Calculated properties

## the gas-phase dissociative ionization e⁻ + Ni(OH)(dmamp) → Ni(dmamp)⁺ + OH + 2 e⁻, dmamp: 1-dimethylamino-2-methyl-2-propoxo
ωB97M-V//ωB97X-D3(BJ) results
remark: not checked against measurements
minimum energy thermochemically required for the reaction at 0 K: 10.51 eV

## Si–H bond cleavage in the silicon cluster model SiH(SiH₃)(OH)-H by OH⁻ in aqueous solution, 3 further explicit waters, etchant at 1 mol/L, associative path
LC-ωPBE-D3(BJ)/SMD//B3LYP-D4 results
remark: this method missed its lab check; in ωB97M-V/SMD it lies below a neighboring minimum, so is no barrier from that side
Gibbs free energy of TS3 (H transfer) relative to the separated reactants at 25 °C: 18.1 kJ mol⁻¹

## Ni(111) with an adatom, reaction Ni* + 2 HCl(g) + 2 pyridine(g) → NiCl2(py)2(g) + H2(g) (py = pyridine) at the added Ni atom (originally bonded to 3 Ni), 1.30 nm² cell
r2SCAN+rVV10 results
remark: not checked against measurements; a structure isn't fully relaxed; another spin state is close in energy
overall reaction energy, normalized per atom removed: -2.94 eV

## gaseous Cr(CO)4(NMe3), name: tetracarbonyl(trimethylamine)chromium
ωB97X-D3(BJ) results
vibrational zero-point energy: 4.306 eV

## Sn(NMe2)4 adsorbed on hydroxylated monoclinic HfO2(001), with 7.6 bridging OH per nm², coverage 0.95 per nm², reacted: SnC8H25N4 (with H from the surface, on Hf and O)
ωB97M-V//r2SCAN+rVV10 results
remark: not checked against measurements; other products may be lower
reactive adsorption energy from the gas (negative if exothermic): -2.54 eV

## SiH₃N(CH₃)₂* dissociation to SiH₂N(CH₃)₂* + H* on the (111) face of Si-terminated NiSi₂ carrying 3.5 N(CH₃)₂ per nm², 1.15 nm² cell
rev-vdW-DF2 results
remark: this method missed its lab check on clean surfaces' barriers; it binds differently on the clean surface
TS energy shift, covered minus clean surface, gas-referenced: 1.02 eV

## amorphous 2:1:1 indium-gallium-zinc oxide, O atom (bonded to 4 In; 3.95 Å from the defect) at interstitial H (charge +1; as a hydroxyl; nearest metals Ga at 2.3 Å, In at 2.6 Å, In at 2.8 Å, Ga at 3.1 Å and In at 3.2 Å)
HSE06 on r2SCAN geometries results
remark: such values missed their lab check; a learned potential made the glass; includes a lasting rearrangement of the glass
¹⁷O NMR quadrupolar coupling parameter C_Q: -1.46 MHz

## gaseous Si(iPr)Cl2, name: dichloro(isopropyl)silicon
binary-encounter-Bethe (BEB) theory on G0W0 levels//ωB97X-D3(BJ) results
remark: not checked against measurements
total EI cross section (10 eV): 0.178 Å²
total EI cross section (12 eV): 0.534 Å²
total EI cross section (15 eV): 2.62 Å²
total EI cross section (20 eV): 7.17 Å²
total EI cross section (30 eV): 13.4 Å²
total EI cross section (50 eV): 18.1 Å²

## gas-phase ligand-exchange reaction SiBr₄ + GeH₄ → SiHBr₃ + GeH₃Br
PBE0-D3(BJ)//ωB97X-D3(BJ) results
remark: not checked against measurements
ΔH‡(298 K) relative to separated reactants on the singlet surface: 172.1 kJ mol⁻¹

## pristine (010) facet of β-phase Ga₂O₃, etch step CH3F(g) → CH3 (on 1 O) + F (on 2 Ga), with the surface's Ga-O parted (CH3F breaking its C-F bond), 1.37 nm² cell
r2SCAN+rVV10 results
remark: the surface is metastable, as it has a lower form
E_HOMO − E_vac of the slab before reaction: -6.44 eV
vacuum-aligned LUMO level of the starting slab: -4.57 eV
change in surface-normal dipole per cell at the TS vs. the pre-reaction surface (outward positive): 0.68 e Å

## ZrF₄ in the amorphous phase, reaction Zr* + 4 F* + SiI4(g) → Zr vacancy + ZrF3I(g) + SiFI3(g) at a top Zr atom (originally bonded to 6 F), 1.39 nm² cell
HSE06-D3(BJ)//r2SCAN+rVV10 results
remark: r2SCAN+rVV10 missed its lab check on which materials etch; one site of one small amorphous model
overall reaction energy, normalized per atom removed: 2.59 eV

## missing aluminum atom near the interface of Al₀.₅Ga₀.₅N coherently grown on GaN(0001), 1.0 Å into the Al0.5Ga0.5N from interface 2, the N face, (000-1), of GaN against Al0.5Ga0.5N, at a site bonded to 4 N, Fermi level at the VBM of GaN, against fcc Al
HSE06 results
remark: one site in one model; a broken-symmetry spin state; a hybrid's energy for a metal is a doubtful reference; not checked against measurements
ΔEf, charge state +1: 9.08 eV

## clean Si(100)-p(2×2) buckled-dimer surface after addition of 6.8 Br atoms per nm², recoil ejection of SiBr from the surface, kick along the outward normal to the group SiBr as a whole, which has 3 Si-Si bonds to the surface and whose Si lies 2.10 Å below the highest atom, 1.18 nm² cell at 0 K, one trajectory after a recoil of 16.57 eV
r2SCAN molecular dynamics results
maximum atomic displacement in the slab as the SiBr clears the surface: 0.49 angstrom

## cubic diamond (carbon), substitutional magnesium complexed with substitutional oxygen, in its lowest form at each charge
r2SCAN results
remark: the spin is unsure
(-1/0) thermodynamic transition level above the valence band edge: 1.78 eV
∂(ε(0/-1) − E_VBM)/∂P: 2 meV/GPa
pressure coefficient of the depth of the (0/-1) charge transition level below the conduction band edge: 3 meV/GPa

## S-covered W(110) at a coverage of 14.2 S atoms/nm², starting from the clean surface, reaction H2S(g) → S(surface) + H2(g), 0.85 nm² cell
rev-vdW-DF2//r2SCAN+rVV10 results
remark: r2SCAN+rVV10 missed its lab check; a rebuilt layer, which a real surface needn't reach
average ΔE of reaction over the coverage range from zero to the present coverage: -1.77 eV

## ceria (cerium(IV) oxide) [Fm-3m, cubic], lead dopant on a cerium site
r2SCAN with HSE06 band edges results
remark: such peaks were too low in GaN
Eem (radiative h⁺ capture, initial charge -2): 1.50 eV